{"formula": "In2Al7", "sg": "P-31m", "xc": "GGA-PBEsol", "N(E) within ~0.2 eV of EF [states/eV per atom]": 0.385}
{"formula": "hafnium palladium silicide (Hf2Pd3Si4)", "sg": "P-3m1, #164", "case": "at the lattice parameters of Hf2Ni3Si4", "xc": "vdW-DF-C09", "N(E) within ~0.2 eV of EF [states/eV per atom]": 0.334}
{"formula": "A15 V3Co", "xc": "LDA", "N(E) within ~0.2 eV of EF [states/eV per atom]": 0.812}
{"formula": "ordered NiS0.5Se0.5", "sg": "P-4m2, #115", "case": "at the lattice parameters of Pt2SSe", "xc": "GAM", "N(E) within ~0.2 eV of EF [states/eV per atom]": 1.066, "average Fermi velocity [10⁵ m/s]": 1.376, "spin polarization around the Fermi energy [%]": -36.09}
{"formula": "SnNi3Au3In3", "sg": "P3m1", "xc": "revTPSS", "N(E) within ~0.2 eV of EF [states/eV per atom]": 0.479}
{"formula": "intermetallic Ca3ScAu4", "sg": "P4/mmm, #123", "case": "under biaxial strain of -1.5% in the (001) plane", "xc": "GGA-PBEsol", "N(E) within ~0.2 eV of EF [states/eV per atom]": 0.694, "direction-averaged in-plane stress σip (positive for tension) [GPa]": -1.399}
{"formula": "intermetallic IrCo4Al5", "sg": "P4/mmm, #123", "xc": "r2SCAN+rVV10", "N(E) within ~0.2 eV of EF [states/eV per atom]": 0.399}
{"formula": "intermetallic Pd8Al", "sg": "I4/mmm, #139", "case": "under an applied pressure of 1.5 GPa", "xc": "mBEEF", "N(E) within ~0.2 eV of EF [states/eV per atom]": 1.001}
{"formula": "hafnium", "sg": "R-3m, #166", "xc": "BEEF-vdW", "N(E) within ~0.2 eV of EF [states/eV per atom]": 1.043, "average Fermi velocity [10⁵ m/s]": 3.640}
{"formula": "ordered Mg0.875Zn0.125", "sg": "P-6m2, #187", "case": "-0.5% uniaxial strain parallel to [1-100]", "xc": "BEEF-vdW", "remark": "doubtful", "N(E) within ~0.2 eV of EF [states/eV per atom]": 0.345}
{"formula": "iron titanium silicide (FeTi2Si2)", "sg": "C2/m, #12", "case": "under biaxial strain of -3% in the (001) plane", "xc": "LDA", "N(E) within ~0.2 eV of EF [states/eV per atom]": 0.504, "strain energy [meV atom⁻¹]": 31.31, "direction-averaged in-plane stress σip (positive for tension) [GPa]": -12.84}
{"formula": "BaLuCuCoO5", "sg": "P4mm", "xc": "r²SCAN", "N(E) within ~0.2 eV of EF [states/eV per atom]": 0.244, "spin polarization around the Fermi energy [%]": -34.61, "max. atomic spin moment ms [μB]": 2.888}
{"formula": "intermetallic Nb2MoRu", "sg": "P4/mmm, #123", "xc": "r²SCAN", "N(E) within ~0.2 eV of EF [states/eV per atom]": 0.418, "isotropic shear modulus μ (Hill approximation) [GPa]": 98.95, "Hill-averaged Young's modulus [GPa]": 260.8, "single-crystal elastic constant C11 [GPa]": 423.0, "single-crystal elastic constant C12 [GPa]": 155.7, "single-crystal elastic constant C13 [GPa]": 139.7}
{"formula": "NbAlMo6", "sg": "P4/mmm", "case": "+3% biaxial strain in the (001) plane", "xc": "rVV10", "N(E) within ~0.2 eV of EF [states/eV per atom]": 0.996}
{"formula": "ZnV2Se4", "sg": "C2/m", "case": "+1.5% biaxial strain in the (001) plane, other dimensions held", "xc": "GGA-PBEsol", "N(E) within ~0.2 eV of EF [states/eV per atom]": 0.516, "strain energy [meV atom⁻¹]": 3.970, "direction-averaged in-plane stress σip (positive for tension) [GPa]": 2.567}
{"formula": "molybdenum trisulphide", "sg": "Imma, #74", "xc": "LDA", "N(E) within ~0.2 eV of EF [states/eV per atom]": 0.650}
{"formula": "rock-salt indium(III) arsenide", "sg": "Fm-3m, #225", "case": "under an applied pressure of 4 GPa", "xc": "BLYP", "N(E) within ~0.2 eV of EF [states/eV per atom]": 0.643, "average Fermi velocity [10⁵ m/s]": 7.652}
{"formula": "tungsten germanide (W7Ge)", "sg": "I4/mmm, #139", "case": "at the lattice parameters of V7Ge", "xc": "GGA-PBEsol", "N(E) within ~0.2 eV of EF [states/eV per atom]": 0.447}
{"formula": "InGe2Te3", "sg": "Immm, #71", "case": "under biaxial strain of +1.5% in the (001) plane", "xc": "r²SCAN", "N(E) within ~0.2 eV of EF [states/eV per atom]": 0.363, "strain energy [meV atom⁻¹]": 3.326, "direction-averaged in-plane stress σip (positive for tension) [GPa]": 1.298}
{"formula": "A7 phosphorus", "sg": "R-3m, #166", "case": "under biaxial strain of -2% in the (0001) plane", "xc": "r2SCAN+rVV10", "N(E) within ~0.2 eV of EF [states/eV per atom]": 0.166, "average Fermi velocity [10⁵ m/s]": 7.080, "strain energy [meV atom⁻¹]": 9.256, "direction-averaged in-plane stress σip (positive for tension) [GPa]": -4.515}
{"formula": "IrCo4Ni2", "sg": "R3m", "case": "-3% biaxial strain in the (0001) plane", "xc": "GGA-PBEsol", "N(E) within ~0.2 eV of EF [states/eV per atom]": 1.174, "spin polarization around the Fermi energy [%]": -40.80, "max. atomic spin moment ms [μB]": 1.643, "strain energy [meV atom⁻¹]": 39.99, "direction-averaged in-plane stress σip (positive for tension) [GPa]": -20.23}
{"formula": "TiVS2Se2", "sg": "P-6m2, #187", "xc": "rVV10", "N(E) within ~0.2 eV of EF [states/eV per atom]": 0.419, "spin polarization around the Fermi energy [%]": -52.24, "isotropic shear modulus μ (Hill approximation) [GPa]": 18.73, "Hill-averaged Young's modulus [GPa]": 49.28, "single-crystal elastic constant C11 [GPa]": 127.8, "single-crystal elastic constant C12 [GPa]": 45.56}
{"formula": "intermetallic TiTaNbCo", "sg": "F-43m, #216", "xc": "GGA-PBEsol", "N(E) within ~0.2 eV of EF [states/eV per atom]": 0.972, "isotropic shear modulus μ (Hill approximation) [GPa]": 71.97, "Hill-averaged Young's modulus [GPa]": 191.6, "single-crystal elastic constant C11 [GPa]": 319.8, "single-crystal elastic constant C12 [GPa]": 123.1, "single-crystal elastic constant C44 [GPa]": 58.30}
{"formula": "palladium nickel indium antimonide (PdNi2InSb)", "sg": "P3m1, #156", "case": "+3% equibiaxial strain in (0001), other strain components zero", "xc": "BEEF-vdW", "N(E) within ~0.2 eV of EF [states/eV per atom]": 0.639, "strain energy [meV atom⁻¹]": 24.00, "direction-averaged in-plane stress σip (positive for tension) [GPa]": 6.918}